At the PBEsol level, the (112̄0) facet of ordered Hg₀.₅Zn₀.₅Te [R3m] (d_slab = 8.9 Å) shows a surface energy of 0.22 J/m².

At the MACE-MPA-0 (machine-learned potential) level, the (001) facet of Hf₂Cd [I4/mmm] (d_slab = 6.9 Å) shows a surface energy of 2.45 J/m².

At the r2SCAN level, the (010) facet of NiCuAl [Imm2] (d_slab = 8.3 Å) (remark: doubtful: it includes the strain energy of another functional's geometry) shows a surface energy of 2.06 J/m².

At the vdW-DF2 level, the (100) facet of TiNiSi₂ [Pmn2₁] (d_slab = 7.6 Å) (remark: doubtful: it includes the strain energy of another functional's geometry) shows a surface energy of 0.95 J/m².

At the vdW-DF-cx level, the (11-20) surface of TiHfCN [R3m] (4.7 Å film) (remark: doubtful: it includes the strain energy of another functional's geometry) shows a surface energy of 3.81 J/m².

According to PBE, the (112̄0) facet of Al₂CS [R3m] (d_slab = 5.1 Å) (remark: doubtful: it includes the strain energy of another functional's geometry) has a surface energy of 0.89 J/m².

At the PBEsol level, the (11-20) surface of millerite (NiS) [R3m] (4.7 Å film) shows a surface energy of 0.88 J/m².

At the rigid-ion Morse (force field) level, the (001) facet of B1 MnO (d_slab = 4.3 Å) (remark: not the ground state) shows a surface energy of 0.96 J/m².

According to PBEsol, the (010) facet of baddeleyite-type TiO₂ (d_slab = 9.7 Å) has a surface energy of 2.21 J/m². Experiment gives TiO2 (rutile, P42/mnm) a mean surface energy of 2.2 J/m² (calorimetry).

At the LDA level, the (010) surface of VRuO4 [P21/c] (4.7 Å film) shows a surface energy of 1.42 J/m².

According to rSCAN, the (101̄0) facet of wurtzite GaP (d_slab = 13.3 Å) has a surface energy of 0.78 J/m². In experiments on GaP (zinc-blende, F-43m), the surface energy is 1.9 J/m² ((110) face).

At the LDA level, the (110) surface of NaAgCl2 [P4/mmm] (8.3 Å film) (remark: doubtful: it includes the strain energy of another functional's geometry) shows a surface energy of 0.32 J/m².